We ran HISS on F on O's site in amorphous Ga2O3 (at an O site originally bonded to Ga at 1.83 Å, Ga at 1.93 Å, Ga at 1.95 Å, Fermi level at the conduction band minimum, against ½F2 and ½O2) (remark: a learned potential made the glass; not checked against measurements; one site in one model) and found that its formation energy at charge +1 is 0.81 eV and its formation energy at charge -1 is 0.78 eV.
We ran hybrid DFT (HSE06) on N_O in amorphous In-Ga-Zn-O (In:Ga:Zn = 3:1:1) (O site with Ga–O = 2.00 Å and In–O = 2.19, 2.32, 2.34 Å before defect formation, E_F = E_CBM, chemical potentials from ½N2 and ½O2) (remark: a learned potential made the glass; not checked against measurements, and a related check on crystals missed; a single hole may be bound too weakly; one site in one model) and found that its formation energy at charge 0 is 5.02 eV.
We ran RPBE on interfacial C at coincident Ir(111)/TiN(001) (solute coverage 1 atom per 1.02 nm², 16:11 coincidence cell, 4.3° rotation, TiN strained 3.6% and 0.3%) (remark: not checked against measurements; an idealized interface, with no sites tried inside the TiN) and found that its E_seg at the most stable segregation site, relative to an interstitial site in bulk Ir (negative if bound) is -2.15 eV.
When diffusion of the Ni self-interstitial along the (101) twin boundary in MnP-type NiSi is calculated with DFT (r2SCAN) (remark: not checked against measurements), the defect segregation energy with respect to bulk NiSi (negative = bound) is -1.58 eV.
We ran r2SCAN + Landauer transport on Ag-decorated Σ11 (113)[1-10] STGB of FCC Cu (substituted for Cu, areal solute concentration 1.18 atoms/nm²) (remark: this method missed its lab check on pure metals' clean boundaries; may not be converged) and found that its impurity-induced excess boundary resistance (resistance × area) is 0.0033 fΩ m², its specific resistance is 0.0683 fΩ m², its mean reflection coefficient for electrons is 7.19 % and its Landauer conductance per unit cross-sectional area is 1.052 ×10¹⁵ S/m².
We ran CCSD(T)//ωB97X-D3(BJ) on e + GeClI3 → Cl + GeI3+ + 2e (dissociative ionization, gas phase) (remark: not checked against measurements) and found that its thermodynamic energy threshold E_thr at 0 K is 11.06 eV.
When Mo in place of one Pt atom 4.0 Å below the Si-terminated PtSi(011) surface (axes b < a < c) is calculated with BEEF-vdW on rescaled rev-vdW-DF2 geometries (remark: the same calculation in rev-vdW-DF2 missed its lab check on pure metals), the formation energy of substitutional Mo on the Pt site (referenced to the elemental solids) is 0.79 eV.
We ran DFT (r2SCAN) on an In atom (bonded to 6 O; 2.87 Å from the defect) at interstitial H (charge -1; as H on metal; nearest metals Zn at 1.7 Å, Zn at 1.7 Å, Zn at 1.8 Å, In at 2.9 Å and Zn at 3.3 Å) in amorphous indium gallium zinc oxide with an atomic ratio of In:Ga:Zn = 5:1:6 (remark: such values missed their lab check, which had only other elements; a learned potential made the glass; usually not the lowest form at this charge; includes a lasting rearrangement of the glass) and found that its ¹¹⁵In NMR quadrupolar coupling parameter C_Q is 193 MHz and its quadrupolar asymmetry parameter η_Q is 0.69.
When CHC overlayer on RuAl(110) with both Al and Ru exposed (cell cross-section 1.01 nm^2) is calculated with rev-vdW-DF2 (remark: at best metastable in rev-vdW-DF2; a forced packing, past saturation), the surface work function at 8.9 adsorbates/nm² is 3.54 eV and the mean Bader partial charge summed over each adsorbate, at 8.9 adsorbates per square nanometer is -0.75 e.
When a Cl atom (in Cl4Ta; bonded to Ta, and to Si of the surface) of reacted TaCl5 (split into Cl4Ta (on Si) and Cl (on Si)) on clean Si(100)-p(2×2) surface with asymmetric dimers (surface coverage 0.85 nm⁻²) is calculated with PBEsol ΔSCF on r2SCAN+rVV10 geometries (remark: its lab check passed, but had no case like this; other products may be lower), the Cl 2p3/2 XPS binding energy referred to the vacuum level of the surface before adsorption and calibrated to a single measured peak is 204.54 eV.
We ran B2GP-PLYP-D3(BJ)//ωB97X-D3(BJ) on the gas-phase dissociative ionization e⁻ + Cu(acac)(OH2) → Cu(OH2) + acac⁺ (rearranged) + 2 e⁻ (acac: acetylacetonato) (remark: not checked against measurements) and found that its thermodynamic energy threshold E_thr at 0 K is 12.37 eV.
When the reaction [C11H19O2]* + RuO4 → [C11H19O2]O2RuO2* at a full inhibitor layer of 2,2,6,6-tetramethyl-3,5-heptanedione (enol) (bound by Hthd + NH2* → C11H19O2* + NH3; 1.7 per nm²), less one molecule per cell, on a-Si3N4 with an areal density of 4.3 per nm² for NH2 and 4.3 per nm² for NH (1.16 nm² supercell, gas pressure 10 Pa) is calculated with transition-state theory on HSE06-D3(BJ)//r2SCAN+rVV10 (remark: not checked against measurements; its edge-sharing tetrahedra may be unusually reactive; one patch of a glass that a learned potential made; the reference layer relaxed to a lower form; the slab has a lower form; with estimated vibrations), the Arrhenius activation energy for reaction from the adsorbed state (250 °C) is 0.40 eV, the log10 of the forward rate constant from the adsorbed state (s⁻¹) at 250 °C is 8.2, the log10 of the reverse rate constant in s⁻¹ at 250 °C is -5.3 and the log10(forward TOF / s⁻¹) at 250 °C, without the back reaction is 2.8.
When amorphous In2O3 is calculated with DFT (r2SCAN) (remark: a learned potential made the glass; sensitive to soft modes), the ionic part of the static dielectric constant is 11.8.
We ran HSE06 on r2SCAN geometries on the (111) coherent twin boundary in boron nitride (space group F-43m) (rotational twin, 3% out-of-plane tensile strain, constant-stress energetics (work against the stress included)) (remark: not checked against measurements) and found that its planar fault energy is 48.1 mJ/m².
We ran LC-ωPBE-D3(BJ)/SMD//B3LYP-D4 on the aqueous-phase peroxyacetic acid oxidation of the Si-H bond in a Si(GeH3)2F-H cluster representing SiGe (3 more waters included explicitly, 1 mol dm⁻³ etchant, oxidation proceeds stepwise) (remark: this method missed its lab check) and found that its relative Gibbs energy of the pre-reactive complex (25 °C, separated reactants as zero) is 23.5 kJ mol⁻¹, its Gibbs activation energy ΔG‡ of TS1 measured from the separate reactants (2 H transfers with formation of the Si-O bond, 25 °C) is 44.3 kJ mol⁻¹, its Gibbs free energy of the intermediate (adduct) relative to the separated reactants at 25 °C is 42.3 kJ mol⁻¹, its relative Gibbs energy of TS2 at 25 °C (forming H-O, breaking Si-H and O-O, transferring H, separated reactants = 0) is 106.5 kJ mol⁻¹ and its ΔG(separated reactants → product complex) at 25 °C is -422.7 kJ mol⁻¹.
When the reaction C2F3O2* + H* → CF3COOH at a full inhibitor layer of CF3COOH (bound by CF3COOH + OH* → C2O2F3* + H2O; 4.2 per nm²) on amorphous HfO2 with 6.7 OH/nm² (simulation cell cross-section 1.19 nm²) is calculated with transition-state theory on ωB97M-V//r2SCAN+rVV10 (remark: r2SCAN+rVV10 missed its lab check on layers' densities and losses; an upper limit; one patch of a glass that a learned potential made; the loss may only thin the layer), the log10 of the net rate per site in s⁻¹ at 150 °C, ignoring competing reactions is -7.0, the log10 of the net rate per site in s⁻¹ at 250 °C, ignoring competing reactions is -3.2, the log10 of the net rate per site in s⁻¹ at 350 °C, ignoring competing reactions is -0.7 and the log10 of the net rate per site in s⁻¹ at 450 °C, ignoring competing reactions is 1.2.
We ran rev-vdW-DF2 on CHOH(ads) on Mo(111) and found that its sum of net atomic Bader charges over the adsorbate is -0.80 e, its work function shift on adsorption at 1 adsorbate per 1.2 nm² is 0.03 eV and its highest harmonic wavenumber of the adsorbate is 3124 cm-1.
When the ligand transfer F* + Hhfac → hfac* + HF, which hands hfac to a top Mg atom (originally bonded to 5 F) on MgF2(110) (1.58 nm² cell) is calculated with RPBE//r2SCAN+rVV10 (remark: r2SCAN+rVV10 missed its lab check on barriers; a lower path may exist; the product has a lower form; the products lie above the transition state; the saddle covers only part of the step), the effective barrier including desorption, defined as the largest rise from any state to a later state is 1.30 eV.
When an Al-on-Pt antisite in PtAl (space group P213) is calculated with DFT (r2SCAN), the defect relaxation volume (128-site supercell) is 3.5 Å3.
When the gas-phase reaction TiFCl3 → TiCl3 + F is calculated with a collision-limit estimate on r2SCAN-D4//PBE0-D3(BJ) (remark: not checked against measurements), the upper-limit estimate of log10(k_∞ / s⁻¹) at T = 200 °C is -44.6, the upper-limit estimate of log10(k_∞ / s⁻¹) at T = 300 °C is -33.8 and the upper-limit estimate of log10(k_∞ / s⁻¹) at T = 400 °C is -26.3.
When aqueous-phase scission of the germanium–oxygen bond in GeF3-OGe(OH)3 (a molecular model for GeO2) by the F⁻ ion (with 3 extra explicit water molecules and 1 M etchant, via an associative route) is calculated with ωB97M-V/SMD//B3LYP-D4 (remark: this method missed its lab check), the in vacuo electronic energy contribution to the free energy of activation at 25 °C is -19.0 kJ mol⁻¹, the ΔΔG‡_solv (continuum model, 25 °C) is 55.9 kJ mol⁻¹, the ΔZPE term of the free-energy barrier ΔG‡ at 25 °C is -1.6 kJ mol⁻¹, the thermal enthalpy part of the Gibbs energy barrier at 25 °C is -1.1 kJ mol⁻¹ and the −TΔ‡S (25 °C) is 2.3 kJ mol⁻¹.
When N_O in amorphous In-Ga-Zn-O (In:Ga:Zn = 3:1:2) (at the oxygen site whose three bonds to indium measured 2.07, 2.13 and 2.15 Å before defect formation) is calculated with DD-PBE0 (remark: a learned potential made the glass; not checked against measurements, and a related check on crystals missed; a single hole may be bound too weakly; one site in one model), the transition level ε(0/−) measured down from the CBM is -0.07 eV and the transition level ε(0/−) measured from the VBM is 3.17 eV.
When the aqueous cleavage of the Si-N bond of Si(NH2)(OH)2-NH2 (a cluster model of silicon nitride) by HF (3 further explicit waters, etchant at 1 mol/L, associative path) is calculated with ωB97M-V/C-PCM//B3LYP-D4 (remark: this method missed its lab check; the change with temperature is unreliable; ωB97M-V's Si-N barriers are far below those from measured etch rates), the log10 of the Eyring rate constant per bond (s⁻¹) at 80 °C and 1 M etchant is 8.9.
We ran B2GP-PLYP-D3(BJ)//ωB97X-D3(BJ) on the gas-phase ion-pair formation e⁻ + Si(iPr)F2 → Si(iPr)F⁺ + F⁻ + e⁻ (remark: not checked against measurements) and found that its thermodynamic energy threshold E_thr at 0 K is 10.06 eV.
When the reaction H2O* → OH* + H* on Si-terminated tetragonal MoSi2(112) precovered with 12.1 O per nm² (1.24 nm² cell) is calculated with RPBE//rev-vdW-DF2 (remark: the surface itself rearranges; the layer has a lower arrangement that the search missed; may include a further rebuilding of the surface), the E_TS − E_IS, with the adsorbed reactant as initial state is 0.84 eV.
When the reaction Si-CH3 + HCl → Si-Cl + CH4 of one molecule with one Si-CH3 bond in Si22C22O33H66 model of organosilicate glass (SiCOH) with a methyl-to-silicon ratio of 1 (a single typical 1.84 Å bond between the attacked Si (bound to 3 O, 1 C) and the leaving C (bound to 3 H, 1 Si, angles to the bond 109°, 112°, 112°)) is calculated with rev-vdW-DF2 on r2SCAN+rVV10 geometries (remark: not checked against measurements; the glass is a bond-switching model), the energy of the pre-reaction complex relative to the gas-phase molecule and the bare glass is -0.49 eV.
When the reaction BH2* → BH* + H* (decomposition of an adsorbed fragment; the group's H moves to a surface Si atom that is three or more bonds from its site, and its B atom bonds to a surface Si atom that is bonded to its site) at the two atoms of one dimer (Si-BH2 and Si-H) on otherwise clean Si(001) 2×1 surface with one C atom in the nearest equivalent outermost-layer site not bonded to the site (periodic surface cell, 2.36 nm²) is calculated with r2SCAN+rVV10 (remark: the reference surface relaxed to a lower form; the surface rearranged as it relaxed), the new H-Si bond length in the product is 1.49 Å and the new B-Si bond length in the product is 1.98 Å.
We ran DFT (r2SCAN) on an isolated [100] nanowire with a diameter of 1 nm, made of copper dialuminide (space group I4/mcm) (33 atoms per unit cell, composition Al22Cu11, T = 300 K, transport along the wire axis) (remark: not checked against measurements; partly reconstructed from the ideal cut) and found that its ballistic Landauer conductance at μ − E_F = -0.2 eV is 5.90 G₀, its ballistic Landauer conductance at μ − E_F = -0.1 eV is 5.34 G₀, its ballistic Landauer conductance at μ − E_F = +0.1 eV is 4.14 G₀ and its ballistic Landauer conductance at μ − E_F = +0.2 eV is 3.49 G₀.
When the gas-phase dissociative electron attachment e⁻ + MoCp(OH)2 → Mo(OH)2⁻ + Cp is calculated with B2GP-PLYP-D3(BJ)//ωB97X-D3(BJ) (remark: not checked against measurements; a ground state's spin is unsure; spin-contaminated), the thermodynamic energy threshold E_thr at 0 K is 2.93 eV.
When gaseous N2F2 (name: difluorodiazene) is calculated with r2SCAN-D4//ωB97X-D3(BJ) (remark: this method's mean absolute error is over its lab check's limit), the vertical ionization energy is 13.54 eV.
We ran one-shot HSE06 on r2SCAN+rVV10 orbitals and geometries on an m-ZrO2 (-101) slab in vacuum (P21/c, 8 cation layers) (3 O replaced by 2 F apiece on each surface per 35 Å² cell) (remark: not checked against measurements; the k-mesh can miss a band edge) and found that its EA (bulk band edge, mean of both faces) is 3.79 eV.
When an O atom (of a hydroxyl; neighbours Ga at 1.86 Å (which has 4 O), Ga at 1.87 Å (4 O); H at 1.046 Å; 1.05 Å from the defect) at interstitial H (charge -1; as a hydroxyl; nearest metals Ga at 2.4 Å, Ga at 2.4 Å, In at 2.6 Å, In at 2.6 Å and Ga at 3.0 Å) in amorphous indium gallium zinc oxide with an atomic ratio of In:Ga:Zn = 1:3:2 is calculated with DFT (r2SCAN) (remark: not checked against measurements; a learned potential made the glass; it may ionize in a larger cell; metals trap two of the electrons, and in HSE06 such forms are almost never as stable as charge +1; without the cell's charged background, about 0.2 eV higher per unit of positive charge; with the core hole its sign may differ), the initial-state oxygen 1s core-electron binding energy minus its mean value in the film without defects is 0.95 eV and the ΔE_B(O 1s, initial state) with respect to the same site in the defect-free cell is 0.93 eV.